[r2SCAN+rVV10] BaAs₂ (No. 14): rigidity modulus = 19 GPa, Young's modulus of elasticity = 50 GPa
[r²SCAN] TaRbSb₂ (No. 15): rigidity modulus = 9 GPa, Young's modulus of elasticity = 23 GPa